First-principles data

At the HSE level, Co2Ni7PtPd2 intermetallic in I4mm, tetragonal (remark: doubtful: it includes the strain energy of another functional's geometry) shows a formation energy of -0.15 eV/atom.
At the MACE-MPA-0 (machine-learned potential) level, the (100) facet of Ag3Sn intermetallic in Imm2, orthorhombic (film thickness 4.7 Å) shows a surface energy of 0.61 J/m2.
At the r²SCAN level, BiIr4As3S4 in R3, rhombohedral shows a bulk modulus of 166 GPa.
According to HSE, a neutral Zn-on-Mg antisite defect (Zn(Mg)) in magnesium zinc oxide (MgZn2O3) in Pmn21, orthorhombic (48-atom host supercell, chemical potentials taken from the elemental phases) (remark: doubtful: it includes the strain energy of another functional's geometry) has a formation energy of 2.28 eV.